DFT results

- trigonal Nb<sub>3</sub>RbS<sub>6</sub> in P-3m1: r²SCAN (remark: the magnetic order is undecided) maximum atomic magnetic moment μ<sub>max</sub> 0.14 Bohr magnetons, magnetic polarization J 0.01 T, abs(P(E<sub>F</sub>)) 13 %, lowest energy among non-FM spin configurations, referenced to FM 3 meV per magnetic atom
- LaBiTa2O8 in P1: r²SCAN+rVV10 D<sub>calc</sub> 8.58 g/cm^3, E<sub>compound</sub> − E<sub>competing</sub> phases 15 meV per atom, E<sub>coh</sub> 6.86 eV per atom
- tetragonal PdCs<sub>2</sub>Br<sub>4</sub>Cl<sub>2</sub> in I4/mmm: r²SCAN+rVV10 total magnetic moment per atom 0.00 μB per atom
- hexagonal PdCa<sub>2</sub> in P-62m, wavelength: 633, thickness: 10: PBEsol C* value in CIELAB colour space 14, solar absorptivity of a planar surface 39 %, visible light transmittance of a film 10 nm thick 45 %, hyperbolic bandwidth 0.00 eV, reflectance difference between polarizations at 633 nm 5 points
- orthorhombic stannous bromide (SnBr<sub>2</sub>) in Pnma: r²SCAN+rVV10 ε(0) 39.9
- hexagonal Be<sub>3</sub>AuSc<sub>3</sub>Si<sub>2</sub> in P-62m: r²SCAN D<sub>calc</sub> 5.08 g/cm^3, E<sub>compound</sub> − E<sub>competing</sub> phases -7 meV per atom, E<sub>coh</sub> 4.66 eV per atom, total DOS at the Fermi energy 0.17 per eV per atom
- tetragonal tantalum monohydride (TaH) in P4<sub>2</sub>/mmc: r²SCAN volume per atom 10.4 A^3/atom
- tetragonal CdAgMg in I4mm: a learned potential energy difference E(lowest other structure found) − E(crystal) with both relaxed by an ML potential instead of DFT 0.0 meV per atom
- hexagonal Zr<sub>3</sub>O<sub>4</sub>F<sub>4</sub> in P-6: HSE06 calculated minimum direct band gap 5.56 eV
- tetragonal Al<sub>2</sub>ZnTe in P4/mmm: r²SCAN+rVV10, from the optical spectrum free-carrier plasma frequency ω<sub>p</sub> 8.31 eV
- Bi2InPSe3 in P3m1: rev-vdW-DF2 D<sub>calc</sub> 6.71 g/cm^3
- tetragonal Pt<sub>3</sub>Y<sub>4</sub> in P4/mmm: r²SCAN solar absorptivity of a planar surface 39 %, LSPR quality factor −ε′/ε″ (λ = 633 nm) 0.86, reflectance at 633 nm 64 %, visible light transmittance of a film 10 nm thick 47 %